When BaAg$_{2}$Ga$_{5}$ (No. 71) is calculated with DFT-r2SCAN, the unscreened plasma energy of free electrons is 5.17 eV, the least unscreened plasma energy over polarisations is 4.74 eV, the lowest plasmon is 11.94 eV, the plasmonic quality −ε1/ε2 at 633 nm is 0.45, the sunlight absorbed by an opaque piece is 31 % and the daylight through a 10 nm film is 19 %.

When ScNiRuAl (No. 47) is calculated with DFT-r2SCAN, the unscreened plasma energy of free electrons is 3.08 eV, the least unscreened plasma energy over polarisations is 2.87 eV, the lowest plasmon is 15.81 eV, the plasmonic quality −ε1/ε2 at 633 nm is 0.12, the sunlight absorbed by an opaque piece is 44 % and the daylight through a 10 nm film is 29 %.

When Y5As4S (Immm) is calculated with DFT-r2SCAN, the unscreened plasma energy of free electrons is 3.48 eV, the least unscreened plasma energy over polarisations is 3.31 eV, the lowest plasmon is 1.09 eV, the width of clear window above plasmon is 0.38 eV, the sunlight absorbed by an opaque piece is 64 % and the daylight through a 10 nm film is 46 %.

We ran DFT-r2SCAN on BaAg$_{4}$Sn$_{6}$ (No. 187) and found that its unscreened plasma energy of free electrons is 4.56 eV, its least unscreened plasma energy over polarisations is 4.45 eV, its lowest plasmon is 11.45 eV, its plasmonic quality −ε1/ε2 at 633 nm is 0.86, its sunlight absorbed by an opaque piece is 24 % and its daylight through a 10 nm film is 21 %.